Computed values

rev-vdW-DF2 run on the transition state for diffusion of N into the Mo/Si-terminated tetragonal MoSi2(110) surface, the most weakly bound atom of an adsorbed layer of 9.3 N atoms/nm² (5 per cell), with the others left on the surface, between its most stable site on the surface and that up to 2.15 Å deep (remark: the layer reconstructs the surface, and other reconstructions may be lower; a whole plane shifted sideways, so it may depend on the slab's size) finished: vertical offset of N above the highest atoms of the clean substrate = -0.53 Å, r(N–nearest Si) = 1.76 Å, r(N–nearest Mo) = 2.07 Å, distance from N to its nearest N neighbor in the adlayer = 2.54 Å, N Bader charge = -1.51 e
LAK on r2SCAN+rVV10 geometries run on 2H-WS₂:I (P63/mmc, 6.25% S-site substitution, [I] = 2.3×10²¹ cm⁻³), layered bulk, neutral dopants in a periodic supercell, undoped r2SCAN+rVV10 lattice parameters, without SOC (remark: the same calculation in HSE06 missed its lab check; the sampled k-points may miss some valleys) finished: electron Drude effective mass = 0.585 m_e, unscreened plasma frequency = 2.33 eV